First-principles data

compound	symmetry	case	functional	remark	result
AlCu4Sr2Ge3	C222, No. 21	-	HSE12	-	N(E) within ~0.4 eV of EF 0.334 states/eV per atom
Ba2Ti5O9	P4/mmm	-	r2SCAN+SOC	-	N(E) within ~0.4 eV of EF 0.342 states/eV per atom
Zr4CO	Pnc2, No. 30	-	DFT-LDA	-	N(E) within ~0.4 eV of EF 0.772 states/eV per atom
ordered BaIrSn0.5Si0.5	P4mm, No. 99	neutral iridium vacancy, 24-atom cell	HSE06 hybrid DFT	-	N(E) within ~0.4 eV of EF 0.475 states/eV per atom
IrNiGe2Si2	R-3m	Al substituting for Ge, 1 in 8	DFT-LDA	-	N(E) within ~0.4 eV of EF 0.310 states/eV per atom
PtTi3	Pm-3n, No. 223	-	r2SCAN meta-GGA	-	N(E) within ~0.4 eV of EF 1.171 states/eV per atom
Pd8Rh	I4/mmm, No. 139	neutral rhodium-on-palladium antisite (next to 10 Pd and 2 Rh), 27-atom cell	HSE06 hybrid DFT	-	N(E) within ~0.4 eV of EF 1.281 states/eV per atom
CFTS	P-42m, No. 111	neutral tin self-interstitial, 32-atom cell	optPBE-vdW	-	N(E) within ~0.4 eV of EF 0.438 states/eV per atom; spin polarization near the Fermi level -5.84 %; total magnetization of the cell 1.824 μB; highest spin magnetic moment among all atomic sites 3.096 μB
NbTa2ZrN4	P4mm, No. 99	hafnium replacing zirconium, 1 in 4	HSE06 hybrid DFT	-	N(E) within ~0.4 eV of EF 0.309 states/eV per atom
Sn2Ni2Sb	P-1, No. 2	arsenic replacing antimony, 1 in 6	DFT-LDA	-	N(E) within ~0.4 eV of EF 0.457 states/eV per atom
GaIr3Y2	R-3m, No. 166	neutral gallium vacancy, 24-atom cell	r2SCAN+D3(BJ)-ATM	doubtful: the average over energy may be far from the value at the Fermi level itself, and can even change the other way	N(E) within ~0.4 eV of EF 0.630 states/eV per atom
Sn3Zr5	P6_3/mcm, No. 193	-	SOGGA	-	N(E) within ~0.4 eV of EF 0.663 states/eV per atom
ZnRuFeBa3O9	P3m1, No. 156	-	DFT (PBEsol)	not the ground state	N(E) within ~0.4 eV of EF 0.440 states/eV per atom; spin polarization near the Fermi level 28.78 %; highest spin magnetic moment among all atomic sites 2.575 μB; mixing enthalpy with respect to P-3m1 Ba3Ru2ZnO9 and P-3m1 Ba3Fe2ZnO9 2.243 meV per atom
CrW4VN6	P3m1, No. 156	-	SOGGA11	-	N(E) within ~0.4 eV of EF 0.564 states/eV per atom
platinum dibismuthide	P-3m1, No. 164	antimony replacing bismuth, 16.7% Sb	SCAN	-	N(E) within ~0.4 eV of EF 0.530 states/eV per atom
Zn2IrSr	P6_3/mmc, No. 194	gold replacing zinc, 1 in 16	DFT (PBEsol)	-	N(E) within ~0.4 eV of EF 0.508 states/eV per atom
Ba2MgAg7	P-4m2	-	r2SCAN+SOC	-	N(E) within ~0.4 eV of EF 0.375 states/eV per atom
Al6Ni3Co2Ru	P2/m, No. 10	-	AM05	-	N(E) within ~0.4 eV of EF 0.441 states/eV per atom; spin polarization near the Fermi level 2.46 %; highest spin magnetic moment among all atomic sites 0.212 μB
Mo5Ta3	Im-3m, No. 229	neutral tantalum-on-molybdenum antisite (next to 8 Mo), 32-atom cell	optB88-vdW	-	N(E) within ~0.4 eV of EF 0.592 states/eV per atom
CrMo2	P-3m1, No. 164	-	DFT (PBEsol)	-	N(E) within ~0.4 eV of EF 0.780 states/eV per atom
In4AuTi5	P4/mmm, No. 123	neutral indium-on-titanium antisite (site 2 of 3), 40-atom cell	optPBE-vdW	-	N(E) within ~0.4 eV of EF 0.907 states/eV per atom
YPdZn	P31m	-	vdW-DF-cx	-	N(E) within ~0.4 eV of EF 0.651 states/eV per atom
Nb3S4	P6_3/m, No. 176	gallium replacing niobium, 1 in 12	r2SCAN+D3(BJ)-ATM	-	N(E) within ~0.4 eV of EF 0.323 states/eV per atom
TaTiSi	P31m, No. 157	neutral titanium-on-tantalum antisite, 27-atom cell	DFT (PBEsol)	-	N(E) within ~0.4 eV of EF 0.758 states/eV per atom